First-principles data

When Co2PdAl4 in I4/mmm is calculated with DFT (r2SCAN), the theoretical density is 5.65 g/cc, the energy above the lowest-energy combination of other phases is 127 meV atom⁻¹, the atomisation energy per atom is 4.47 eV per atom and the Fermi-level density of states is 0.37 per eV per atom.
We ran r²SCAN+U on Tc3AlCu3LaO12 in #148 and found that its net magnetization is 0.00 μB per atom.
We ran DFT (r2SCAN) on SnZrF8 in #84 and found that its theoretical density is 3.30 g/cc, its energy above the lowest-energy combination of other phases is 38 meV atom⁻¹ and its atomisation energy per atom is 4.89 eV per atom.
When LaScB6H24 in #163 is calculated with r²SCANh, the average E_des (full H2 desorption) is 0.35 eV per molecule and the theoretical gravimetric H2 release capacity is 8.86 %.
We ran DFT (r2SCAN) on Mo2Hf3N3 in #139 and found that its theoretical density is 12.50 g/cc, its atomisation energy per atom is 7.07 eV per atom and its Fermi-level density of states is 0.19 per eV per atom.
When MnBa2F7 in #14 is calculated with r²SCAN+U, the volume is 15.1 Å3/atom.
When MnWB in #62 is calculated with DFT (r2SCAN), the net magnetization is 0.64 μB per atom.
We ran DFT (LDA) on Os5Re4B in #187 and found that its bulk modulus B0 is 427 GPa.